Computed values

Formula; Symmetry; System; Functional; Remark; Configurational energy relative to the ordered Cm structure containing 60% unlike pairs [meV/atom]
Rb2GeBr3Cl2I; P1, triclinic; Cm-type order, 40% pairs of dissimilar atoms; DFT-r2SCAN; doubtful: it includes the strain energy of another functional's geometry; -0.882